Within RPBE//r2SCAN+rVV10, the reaction O-H* + W(NtBu)2(NMe2)2 → O-W(NtBu)2(NMe2)* + HNMe2 (first ligand exchange) on non-crystalline InGaZnO4 bearing 6.9 surface OH groups per nm² (computational cell spanning 1.16 nm^2) (remark: r2SCAN+rVV10 missed its lab check on barriers; one patch of a glass that a learned potential made) is found to have an effective barrier with desorption included (largest climb from any state to a later one along the reaction path) of 1.71 eV.
the reaction MoO2I2* + Al* → MoO2I* + AlI* on Mo(110) precovered with 14.3 Al per nm² (1.12 nm² cell) was studied in optB88-vdW//rev-vdW-DF2 (remark: the same calculation in rev-vdW-DF2 missed its lab check on clean surfaces' barriers; only an estimate, as no saddle converged), where its change in transition-state energy from the clean surface, with both energies relative to the gas equals 2.20 eV.
Within harmonic transition-state theory on rev-vdW-DF2, RuH2(PF3)4(ads) → RuH2(PF3)3(ads) + PF3(ads) on the Al-terminated (100) surface of RuAl at a CH3CH(CH2)CH3 precoverage of 1.9 nm⁻² (periodic surface cell of 1.61 square nanometres) (remark: this method missed its lab check on clean surfaces' barriers; any barrier to entering the layer is left out; may be too fast, as any rise to the separated fragments isn't counted; further bonds break past the saddle) is found to have a decadic logarithm of the reactive sticking coefficient at 300 °C in the absence of blocking by the layer of -1.7.
Within HSE06 on r2SCAN geometries, substitutional Se on the P site at the In-core 30° Shockley partial in cubic InP (space group F-43m) (Burgers vector 1/6⟨112⟩, line along ⟨110⟩, glide plane (111), core structure: glide set, with its core atoms paired along the line, one defect per 16.7 Å of line) (remark: the same calculation in r2SCAN missed its lab check in Si; includes the potential of a charged line, which depends on the cell) is found to have a dislocation binding energy for a Fermi level 0.83 eV above the valence band maximum, positive if attractive of 0.29 eV and a dislocation binding energy for a Fermi level 1.33 eV above the valence band maximum, positive if attractive of 0.29 eV.
Within harmonic transition-state theory on rev-vdW-DF2, the reaction Ru(C2H5)Cp(CO)2* + O* → Ru(cyclo[CCHCHCHCH])(C2H5)(CO)2* + OH* on Ru(10-11) (remark: this method missed its lab check on barriers) is found to have a base-10 logarithm of the per-site forward rate constant in s⁻¹ at 200 °C and unit coverages of 4.7, a base-10 logarithm of the per-site forward rate constant in s⁻¹ at 300 °C and unit coverages of 6.3 and a base-10 logarithm of the per-site forward rate constant in s⁻¹ at 400 °C and unit coverages of 7.4.
Within TASK on r2SCAN+rVV10 geometries, a shorted metal-ferroelectric-metal structure of Pca2_1 HfO2(001) with Ti-terminated TiN(111) as top and bottom electrodes (8 cation planes thick, rock-salt TiN strained to fit the film, abrupt single-domain model, polarization counted from cubic fluorite, with 1/2 O removed and 1/2 F added for each outermost cation at its top interface, polarized toward the top interface) (remark: not checked against measurements) is found to have an out-of-plane electric field Ez inside the film (negative if antiparallel to P) of -1.1 MV/cm.
chlorine substituting for oxygen in amorphous indium zinc oxide with In:Zn = 2:1 was studied in HSE06 (remark: a learned potential made the glass; not checked against measurements; the sites that gave a value needn't be typical), where its standard deviation σ of the site-resolved reaction energies for filling oxygen vacancies of charge 0 from ½Cl2 to give defects of charge +1 with the Fermi level at the bottom of the conduction band equals 0.27 eV.
The reaction Ni* + F* + SiH4(g) → NiH* + SiH3F(g) at a top Ni atom (originally bonded to 5 F) on NiF2 surface with (110) orientation (in-plane supercell area: 1.20 nm2) was studied in ωB97M-V//r2SCAN+rVV10 (remark: not checked against measurements), where its ligand uptake energy (negative = exothermic) equals 0.11 eV.
Within RPBE//rev-vdW-DF2, the reaction HBr* → Br* + H* on Sc/Si-terminated ScSi(010) (axes c < a < b) (remark: not checked against measurements) is found to have a reaction energy relative to isolated adsorbed species, without coadsorbate interactions of -2.63 eV.
Within r2SCAN on HSE06 geometries, the S_O-O_i associate in low quartz (SiO2) (charge +1, spin 1/2, about C1 symmetry, nucleus: O with 2 Si at 1.59 to 1.63 Å, 2.93 Å from the atom with the most spin) is found to have a ¹⁷O nuclear quadrupole coupling e²Qq/h of -4.72 MHz and a site spin magnetisation (Voronoi-cell integration) of 0.017 electrons.
B on Zn's site in ZnTe (space group F-43m) (charge +1) was studied in PBEsol (partly with r2SCAN force constants) + T-matrix (remark: not checked against measurements; the defect's scattering is probably a little low; a charged defect's resonance can depend on the cell's size), where its lowest resonant phonon-scattering frequency, sharp or broad, from the scattering phase shifts equals 2.5 THz.
Within HSE06//r2SCAN+rVV10, the removal of one surface atom as Si(g) on clean Si0.5Ge0.5(100)-p(2×2) with asymmetric dimers after uptake of 6.5 O/nm² (in-plane supercell area: 1.23 nm2) (remark: not checked against measurements; a rebuilt layer, which a real surface needn't reach; an upper bound; one random arrangement of the alloy) is found to have a lowest removal energy found among the sites, with any ligands supplied by the surface of 5.98 eV.
The N_O-Ta_Hf associate in m-HfO2 (charge -1, spin 1/2, on the O site with 4 Hf at a mean 2.20 Å, about C1 symmetry, nucleus: O with 2 Hf at 2.03 to 2.12 Å and 1 Ta at 2.09 Å, 2.09 Å from the atom with the most spin) was studied in r2SCAN on HSE06 geometries, where its site spin magnetisation (Voronoi-cell integration) equals 0.027 electrons.
Within r2SCAN on r2SCAN+rVV10 geometries, the reaction Si-H + H2S → Si-SH + H2 of one molecule with one Si-H bond in hydrogenated a-Si containing 10 atomic percent hydrogen (represented by H12Si108) (mean from a sample of 3 typical bonds) (remark: barely checked against measurements; a learned potential made the glass; some cells of the glass have a lower form; probably about 0.2 eV too low, to judge by coupled cluster on molecules) is found to have a saddle-point energy (isolated molecule + pristine glass taken as zero) of 2.19 eV.
the reaction Rh(acac)(CO)2* + O* → Rh(acac)(CO)* + CO2* on Rh(211) precovered with 7.9 O per nm² (1.78 nm² cell, acac: acetylacetonate) was studied in optB88-vdW//rev-vdW-DF2 (remark: the same calculation in rev-vdW-DF2 missed its lab check on clean surfaces' barriers; the surface itself rearranges; the layer rearranges into a higher form than its reference, and a lower one may exist; the barrier may be too high, as the path starts above the reactants' lowest state; the barrier may be too low, as DFT didn't follow the whole path; DFT didn't follow the whole path), where its E_act vs. separately adsorbed reactants equals 2.56 eV.
The reaction AsH3(g) → AsH2* + H* (dissociative adsorption; AsH2 goes to the Ga atom and H to the N atom) at two bonded surface atoms (bare Ga and bare N) on bare GaN(11-20) (computational cell spanning 1.14 nm^2) was studied in r2SCAN+rVV10, where its TS bond length of the new As-Ga bond equals 2.80 angstrom, its TS bond length of the new H-N bond equals 1.43 angstrom, its saddle-point distance R(As···H) of the bond broken in the reaction equals 1.81 angstrom and its lower limit of the transition-state imaginary vibrational frequency equals 1229 cm⁻¹.